Task: estimate the RPBE result for the (010) face of orthorhombic Na₂MnAs₂ (Ibam) (remark: on (010), next to As, Mn and Na).
Answer: barrier to splitting adsorbed N2 in RPBE 2.31 eV, barrier to splitting gaseous N2 in RPBE 2.24 eV, energy of N2's fragments side by side in RPBE 1.65 eV and transition-state energy for splitting N2 in RPBE 2.235 eV

Task: estimate the RPBE result for the (001) face of orthorhombic WRh (Pmma) (remark: on (001), next to Rh and W).
Answer: barrier to splitting adsorbed N2 in RPBE 1.24 eV, barrier to splitting gaseous N2 in RPBE 1.17 eV, energy of N2's fragments side by side in RPBE 0.76 eV and transition-state energy for splitting N2 in RPBE 1.172 eV

Task: estimate the RPBE result for the (111) surface of TiMnBe4 (F-43m) (remark: on the Ti side of (111), next to Be, Mn and Ti).
Answer: barrier to splitting adsorbed N2 in RPBE 0.06 eV and energy of N2's fragments side by side in RPBE -3.68 eV

Task: estimate the RPBE result for the (001) face of orthorhombic Y₃RhGa₃ (Cmcm) (remark: on the first side of (001), next to Ga, Rh and Y).
Answer: barrier to splitting adsorbed N2 in RPBE 0.31 eV and energy of N2's fragments side by side in RPBE -1.35 eV

Q: What does RPBE give for the (101) face of orthorhombic TmPdSn (Pnma) (remark: on (101), next to Pd, Sn and Tm)?
A: The barrier to splitting adsorbed N2 in RPBE is 1.95 eV, the barrier to splitting gaseous N2 in RPBE is 1.66 eV, the energy of N2's fragments side by side in RPBE is 0.30 eV and the transition-state energy for splitting N2 in RPBE is 1.658 eV.

Task: estimate the RPBE result for the (001) face of B19 WIr (remark: on (001), next to Ir and W).
Answer: barrier to splitting adsorbed N2 in RPBE 1.43 eV, barrier to splitting gaseous N2 in RPBE 1.34 eV, energy of N2's fragments side by side in RPBE 0.73 eV and transition-state energy for splitting N2 in RPBE 1.339 eV

Q: What does RPBE give for the (110) surface of Zr10ReSb5 (I422) (remark: on the Zr side of (110), next to Zr)?
A: The barrier to splitting adsorbed N2 in RPBE is 0.81 eV, the transition-state energy for splitting N2 in RPBE is -2.351 eV and the energy of N2's fragments side by side in RPBE is -5.21 eV.

Task: estimate the RPBE result for the (111) face of cubic Zr₄Ru₇Ge₆ (Im-3m) (remark: on (111), next to Ru and Zr).
Answer: barrier to splitting adsorbed N2 in RPBE 1.35 eV, barrier to splitting gaseous N2 in RPBE 0.79 eV, energy of N2's fragments side by side in RPBE -0.97 eV and transition-state energy for splitting N2 in RPBE 0.793 eV